r²SCAN predicts that m-Ni4B3 has a bulk modulus of 235 GPa.
the study of a defect (r²SCAN+rVV10, against HSE06's band edges) gives a Mn-for-Fe substitution in FeSi15H14 (P3, No. 143) a defect's formation energy in mid-gap, under the growth that favours it of -0.25 eV.
r²SCAN predicts that Li2Sr3Al2ON4 (P2_1/c, No. 14) has a formation energy of -1.39 eV/atom.
r²SCAN+U predicts that BeCo3Al8O16 (P6_3mc, No. 186) has a volume of 9.2 Å³/atom.
r²SCAN+rVV10, against HSE06's band edges gives a S-for-Cl substitution in Si2PNCl2 (P3, No. 143) a defect's acceptor level, above the valence-band top of 2.18 eV, a defect's deepest level, from the nearer band edge of 1.57 eV, a peak energy of the acceptor's emission of 1.02 eV and a defect's classical barrier to capture of 0.47 eV.
HSE06+D3 predicts that MgAl2Se4 (R-3m, No. 166) has a volume of 22.9 Å³/atom.
r²SCAN+U+rVV10 gives chromium(III) oxide chloride (Pmmn, No. 59) an exfoliation energy of 15.2 meV/Å².
r²SCAN predicts that a (10-13)-oriented hexagonal rhodium monoboride surface has a work function of 4.75 eV.
r²SCAN predicts that ScMnP (Pnma) has a largest atomic moment of 3.23 μB, a magnetisation of 0.75 T, a size of the spin polarisation at Fermi level of 87 % and a lead of parallel spins over the best other order of 17 meV per magnetic atom.
r²SCAN predicts that Zr2Sn (Pnma, No. 62) has a formation energy of -0.53 eV/atom.
r²SCAN gives CoFe4Te4 (I4, No. 79) (remark: the magnetic order is undecided) a net magnetic moment of 0.00 μB/atom.
HSE06 predicts that Ga2Si2O7 (C2/m, No. 12) has a net magnetic moment of 0.00 μB/atom.
r²SCAN predicts that Na2HfNbSi2O8(PO4) (Cc, No. 9) has a formation energy of -2.90 eV/atom.
HSE06 gives Pb2HfSnO6 (R3, No. 146) a volume of 14.0 Å³/atom.
r²SCAN predicts that a (010)-oriented Mg2GeSiN4 surface (Pc, No. 7) (remark: on (010), C next to Ge, H to N) has an energy of CH4's fragments side by side in r2SCAN of -2.32 eV.
HSE06 gives Mg7TiO9 (P312, No. 149) a theoretical band gap of 4.99 eV.